Computed values

CoNi7 in P-6m2, neutral Co on the Ni site (site 3 of 3), 24-atom supercell, Ni-rich conditions by DFT-r2SCAN => defect formation energy -0.44 eV
SrAu2AgZn2 in P-3m1, neutral Au self-interstitial, 36-atom supercell, elemental reference states by vdW-DF2 (remark: doubtful: it includes the strain energy of another functional's geometry) => defect formation energy 1.04 eV
WMo3 in Pm-3n, neutral H interstitial, 32-atom supercell, W-rich conditions by DFT-r2SCAN => defect formation energy 0.27 eV
Rb2MgMnF6 in P4/mmm, neutral Rb self-interstitial, 30-atom supercell, elemental reference states by DFT-HSE06 (remark: not the ground state; doubtful: it includes the strain energy of another functional's geometry) => defect formation energy 6.85 eV
Hf2IrAl3 in R-3m, neutral Hf-on-Al antisite, 24-atom cell, from the pure elements by optB88-vdW (remark: doubtful: it includes the strain energy of another functional's geometry) => defect formation energy 1.32 eV
CoPdNi14 in Amm2, neutral Ni monovacancy (site 3 of 7), 48-atom supercell, elemental reference states by PET-OMat-S (machine-learned potential) => defect formation energy 1.56 eV
Ni5GaSe8 in I-4m2, neutral Se monovacancy (next to 4 Ni), 28-atom supercell, elemental reference states by vdW-DF-cx (remark: doubtful: it includes the strain energy of another functional's geometry) => defect formation energy 2.07 eV
CdZnS2 in Pmm2, neutral Zn-on-Cd antisite (site 2 of 2), 24-atom cell, from the pure elements by DFT-PBEsol => defect formation energy -0.38 eV
CaMgSn6 in P4/mmm, neutral Ca monovacancy, 32-atom supercell, elemental reference states by r²SCAN+SOC (remark: doubtful: it includes the strain energy of another functional's geometry) => defect formation energy 1.94 eV
Hf2TaNb3C6 in P-3m1, neutral C monovacancy (next to 6 Nb), 48-atom supercell, elemental reference states by DFT-PBEsol (remark: doubtful) => defect formation energy 0.16 eV
La2Ir3AgGa4 in P-4m2, neutral Ga monovacancy (site 3 of 3), 30-atom supercell, elemental reference states by DFT-r2SCAN => defect formation energy 1.58 eV
Hf2TiNi4Si4 in Immm, neutral Ni monovacancy, 33-atom supercell, elemental reference states by MACE-MPA-0 (machine-learned potential) => defect formation energy 1.79 eV
YAuSi in P63mc, neutral Si monovacancy, 24-atom supercell, elemental reference states by optB88-vdW (remark: doubtful: it includes the strain energy of another functional's geometry) => defect formation energy 1.75 eV
FeGa4 in Im-3m, neutral Fe on the Ga site, 25-atom supercell, Fe-rich conditions by MACE-MPA-0 (machine-learned potential) => defect formation energy 0.87 eV
CaNi4Au8 in C2/m, neutral Au self-interstitial, 26-atom supercell, elemental reference states by DFT-HSE06 (remark: doubtful: it includes the strain energy of another functional's geometry) => defect formation energy 2.26 eV
CaAg2SnS4 in I-42m, neutral Ag vacancy, 32-atom cell, from the pure elements by DFT-PBEsol => defect formation energy 1.15 eV
NaBiHf2O6 in C2/m, neutral Na-on-Hf antisite, 30-atom cell, from the pure elements by DFT-HSE06 (remark: doubtful: it includes the strain energy of another functional's geometry) => defect formation energy 8.37 eV
La3Ru2Zn9 in C2/m, neutral O interstitial, 28-atom supercell, elemental reference states by MACE-MPA-0 (machine-learned potential) => defect formation energy -3.63 eV
YInSe2 in R3m, neutral Y vacancy, 28-atom cell, from the pure elements by DFT-PBEsol => defect formation energy 4.33 eV
hexagonal Laves phase YbOs2, neutral Os monovacancy (6-fold site), 36-atom supercell, Yb-rich conditions by MS-PBEl (remark: doubtful: it includes the strain energy of another functional's geometry) => defect formation energy 2.72 eV
Ba4SnP in P4/mmm, neutral Sn vacancy, 24-atom cell, from the pure elements by DFT-HSE06 (remark: doubtful: it includes the strain energy of another functional's geometry) => defect formation energy 2.77 eV
FeCo5Ga2 in I4/mmm, neutral Fe on the Ga site, 32-atom supercell, elemental reference states by DFT-r2SCAN => defect formation energy -0.29 eV
In2Al5Sb7 in I-4m2, neutral Al monovacancy (site 3 of 3), 28-atom supercell, elemental reference states by DFT-HSE06 (remark: doubtful: it includes the strain energy of another functional's geometry) => defect formation energy 3.21 eV
CaMg3Zn8 in Cm, neutral Zn monovacancy (site 3 of 4), 36-atom supercell, elemental reference states by SevenNet-l3i5 (machine-learned potential) => defect formation energy 0.58 eV